We ran r²SCAN on interstitial C near the interface of SiO2 on 4H-SiC(1-100) (0.9 Å into the 4H-SiC from interface 1, bonded to 3 C at charge +2, bonded to 3 C + 1 Si at charge -2) (remark: one site in one model; includes a wider rearrangement of the stack; the defect moves or rebonds away from this site; the same calculation in HSE06 missed its lab check) and found that its defect level (+2/+1) above EV of 4H-SiC is 0.04 eV, its defect level (+1/0) above EV of 4H-SiC is 1.23 eV and its defect level (0/-1) above EV of 4H-SiC is 2.50 eV.